Simulation summary

r2SCAN meta-GGA predicts that interstitial H in Ir4Zn2GaSi (R-3m) has a binding energy of one added H atom of -1.20 eV, a volume that one added H atom takes up of 4.5 Å³ and a change of the cell's net moment with one H atom added of 0.00 μB.
r2SCAN+rVV10 predicts that interstitial H in LiPtIn2 (Fm-3m) has a binding energy of one added H atom of -0.91 eV, a volume that one added H atom takes up of 7.6 Å³ and a change of the cell's net moment with one H atom added of 0.00 μB.
r2SCAN meta-GGA gives interstitial H in Mg21Ta10N30 (P1) (remark: may include the filling of a band) a binding energy of one added H atom of 1.20 eV.
r2SCAN meta-GGA predicts that a H interstitial in SnZn<sub>2</sub>GeP<sub>4</sub> (I-4) (remark: may include the filling of a band) has a binding energy of one added H atom of -1.67 eV.
r2SCAN meta-GGA gives interstitial H in La3SmNi4 (Pm) (remark: 4f moments left out) a binding energy of one added H atom of 0.60 eV, a volume that one added H atom takes up of 1.7 Å³ and a change of the cell's net moment with one H atom added of 0.00 μB.
r2SCAN meta-GGA gives a H interstitial in Co<sub>5</sub>Si (Pmmn) a binding energy of one added H atom of -0.38 eV, a volume that one added H atom takes up of -0.1 Å³, a change of the cell's net moment with one H atom added of -0.81 μB and a net moment lost on adding one H atom of 0.81 μB.
r2SCAN meta-GGA gives a H interstitial in AlBe<sub>3</sub>N<sub>3</sub> (P6<sub>3</sub>/mmc) a binding energy of one added H atom of -3.63 eV.
r2SCAN meta-GGA predicts that a H interstitial in Be<sub>2</sub>CuPt (Fm-3m) (remark: in a cell of 16 atoms) has a binding energy of one added H atom of -1.18 eV and a volume that one added H atom takes up of 3.9 Å³.
r2SCAN meta-GGA predicts that a H interstitial in AlGaP<sub>2</sub> (P-4m2) has a binding energy of one added H atom of -1.88 eV, a volume that one added H atom takes up of 9.2 Å³ and a change of the cell's net moment with one H atom added of 0.00 μB.
MS2 gives interstitial H in CaAu4ZnIn (I-4m2) (remark: in a cell of 14 atoms) a binding energy of one added H atom of -0.57 eV and a volume that one added H atom takes up of 2.2 Å³.
r2SCAN meta-GGA predicts that interstitial H in SrSn2As2 (R-3m) has a binding energy of one added H atom of -0.87 eV, a volume that one added H atom takes up of -0.2 Å³ and a change of the cell's net moment with one H atom added of 0.00 μB.
r2SCAN meta-GGA gives a H interstitial in Co<sub>5</sub>Y (P6/mmm) a binding energy of one added H atom of 0.42 eV, a volume that one added H atom takes up of 3.9 Å³, a change of the cell's net moment with one H atom added of 0.07 μB and a net moment lost on adding one H atom of -0.07 μB.